DFT results

| Crystal | Space group | measured | Method | Result |
|---|---|---|---|---|
| orthorhombic La2Sc3N5 | No. 71 | - | PBEsol | volume 13.7 Å³ per atom |
| ZnO | - | band gap 3.3 eV (298 K) | GW (G0W0@PBEsol) | computed band gap 2.11 eV |